DFT-PBEsol predicts that normal spinel magnesium aluminum oxide (uniaxially strained by +1.2% along [111]) has an energy relative to the unstrained structure of 1.450 meV/atom and a uniaxial stress (tension positive) of 4.076 GPa. PET-OMat-S (machine-learned potential) gives Au3Sn6BiSb2 (C2/m) (+0.75% uniaxial strain along [001]) an energy relative to the unstrained structure of 0.264 meV/atom and a uniaxial stress (tension positive) of 0.427 GPa. PET-MAD-S 1.6 (machine-learned potential) predicts that ordered Sc0.5Ga0.5N (P3m1, no. 156) (uniaxially strained by -4.5% along [1-100]) has an energy relative to the unstrained structure of 14.72 meV/atom and a uniaxial stress (tension positive) of -7.916 GPa. DFT-PBEsol gives KNa2TlBrCl3 (Pm, no. 6) (biaxially strained by +3% in the (001) plane) an energy relative to the unstrained structure of 4.124 meV/atom and a mean biaxial stress (tension positive) of 0.781 GPa. r²SCAN+D3(BJ) predicts that InGaAlAs3 (P3m1, no. 156) (uniaxially strained by -3% along [0001]) has an energy relative to the unstrained structure of 9.023 meV/atom and a uniaxial stress (tension positive) of -3.871 GPa. PET-OMAD-S (machine-learned potential) gives CdO (I4/m) (+3.6% uniaxial strain along [100]) an energy relative to the unstrained structure of 3.302 meV/atom and a uniaxial stress (tension positive) of 1.709 GPa. DFT (r2SCAN) gives TiSi3C4 (P3m1, no. 156) (uniaxially strained by +1.6% along [0001]) an energy relative to the unstrained structure of 3.836 meV/atom and a uniaxial stress (tension positive) of 7.059 GPa. DFT-PBEsol predicts that Mg2HfTiO6 (R3) (+1.5% uniaxial strain along [0001], other dimensions held) has an energy relative to the unstrained structure of 2.033 meV/atom and a uniaxial stress (tension positive) of 4.017 GPa. DFT (r2SCAN) predicts that tantalum arsenide (I41md, no. 109) ([001]–[110] shear strain: +1.5%) has an energy relative to the unstrained structure of 1.075 meV/atom and a shear stress of 1.296 GPa. rigid-ion Morse (force field) gives Sr2Mg3O5 (Immm) (+0.8% uniaxial strain along [001]) an energy relative to the unstrained structure of 0.407 meV/atom and a uniaxial stress (tension positive) of 1.239 GPa. DFT-PBEsol predicts that MgCd2S2Se (I-4m2) (+0.8% biaxial strain in the (001) plane) has an energy relative to the unstrained structure of 0.375 meV/atom and a mean biaxial stress (tension positive) of 0.350 GPa. DFT-PBEsol predicts that ordered Cs0.5K0.25Rb0.25AuSe (Imm2, no. 44) (uniaxial [100] strain of +2%, laterally clamped) has an energy relative to the unstrained structure of 1.399 meV/atom and a uniaxial stress (tension positive) of 0.650 GPa. DFT-PBEsol gives cadmium metastannate (P21/m, no. 11) (uniaxially strained by -1.5% along [010]) an energy relative to the unstrained structure of 1.794 meV/atom and a uniaxial stress (tension positive) of -2.571 GPa. MACE-MPA-0 (machine-learned potential) predicts that calcium metavanadate (C2/m, no. 12) (uniaxial [001] strain of +1%, laterally clamped) (remark: doubtful: it relaxed to a cell whose proportions differ from the given one's by over 8%) has an energy relative to the unstrained structure of 0.496 meV/atom and a uniaxial stress (tension positive) of 0.977 GPa. DFT-PBEsol gives zinc silicate phase III ([001]–[010] shear strain: +4.5%) an energy relative to the unstrained structure of 3.175 meV/atom and a shear stress of 1.826 GPa. DFT (r2SCAN) gives CsLiSnBr4Cl2 (C2) (-3% biaxial strain in the (001) plane) an energy relative to the unstrained structure of 5.193 meV/atom and a mean biaxial stress (tension positive) of -0.814 GPa. hybrid DFT (HSE06) predicts that Ga3Al3P2Sb4 (P3m1, no. 156) (uniaxially strained by -0.75% along [11-20]) (remark: doubtful: the k-mesh, or the interpolation on it, may be too coarse) has an energy relative to the unstrained structure of 0.588 meV/atom and a uniaxial stress (tension positive) of -0.900 GPa. DFT (r2SCAN) gives ordered ZrSi0.5Ge0.5O4 (I-4m2, no. 119) (biaxially strained by +2% in the (110) plane) an energy relative to the unstrained structure of 8.628 meV/atom and a mean biaxial stress (tension positive) of 5.991 GPa. PET-OMAD-S (machine-learned potential) gives Sn7Se2Te5 (C2/m, no. 12) ([100]–[010] shear strain: +3%) an energy relative to the unstrained structure of 4.191 meV/atom and a shear stress of 1.509 GPa. hybrid DFT (HSE06) predicts that Pb6S5 (C2/m, no. 12) (biaxially strained by -1% in the (001) plane) has an energy relative to the unstrained structure of 0.844 meV/atom and a mean biaxial stress (tension positive) of -0.489 GPa. DFT (LDA) gives CuAu-ordered Ga0.5Al0.5As (biaxially strained by -0.75% in the (100) plane) an energy relative to the unstrained structure of 1.222 meV/atom and a mean biaxial stress (tension positive) of -1.173 GPa. DFT (r2SCAN) predicts that Al8P4As3Sb (P3m1) (-2.25% uniaxial strain along [11-20]) has an energy relative to the unstrained structure of 4.505 meV/atom and a uniaxial stress (tension positive) of -2.891 GPa. SevenNet-l3i5 (machine-learned potential) predicts that A15 Nb3Ge (Pm-3n) (+0.75% uniaxial strain along [110]) has an energy relative to the unstrained structure of 0.527 meV/atom and a uniaxial stress (tension positive) of 1.308 GPa. HISS+SOC predicts that cubic antiperovskite Sr3PbO (biaxially strained by -1% in the (110) plane) has an energy relative to the unstrained structure of 2.144 meV/atom and a mean biaxial stress (tension positive) of -1.360 GPa. PET-MAD-S 1.6 (machine-learned potential) predicts that SrMgZn2F8 (Cmmm, no. 65) (biaxially strained by +0.8% in the (001) plane) has an energy relative to the unstrained structure of 0.749 meV/atom and a mean biaxial stress (tension positive) of 1.131 GPa. HSE03 gives TiAg3 (P63/mmc, no. 194) (+2% equibiaxial strain in (0001), other strain components zero) (remark: doubtful) an energy relative to the unstrained structure of 8.975 meV/atom and a mean biaxial stress (tension positive) of 3.858 GPa. DFT (r2SCAN) gives ordered InP0.2Sb0.8 (R3m, no. 160) (biaxially strained by +3% in the (0001) plane) an energy relative to the unstrained structure of 16.96 meV/atom and a mean biaxial stress (tension positive) of 2.603 GPa. DFT-PBEsol predicts that ordered In0.25Al0.75N (P3m1, no. 156) (biaxially strained by +2.4% in the (0001) plane) has an energy relative to the unstrained structure of 14.52 meV/atom and a mean biaxial stress (tension positive) of 8.046 GPa. vdW-DF predicts that magnesium telluride (R-3m, no. 166) (uniaxially strained by +2% along [11-20]) has an energy relative to the unstrained structure of 1.438 meV/atom and a uniaxial stress (tension positive) of 0.653 GPa. DFT (r2SCAN) predicts that 4H-ZnS (P63mc) (+1.2% uniaxial strain along [11-20]) has an energy relative to the unstrained structure of 0.839 meV/atom and a uniaxial stress (tension positive) of 1.140 GPa. PET-OMat-S (machine-learned potential) gives ordered LiCl0.75Br0.25 (Pm-3m, no. 221) (biaxially strained by +2.4% in the (001) plane) an energy relative to the unstrained structure of 2.968 meV/atom and a mean biaxial stress (tension positive) of 1.033 GPa. DFT-PBEsol predicts that BeMg3SeTeS2 (Cm, no. 8) (uniaxially strained by +1.6% along [010]) has an energy relative to the unstrained structure of 0.974 meV/atom and a uniaxial stress (tension positive) of 0.828 GPa.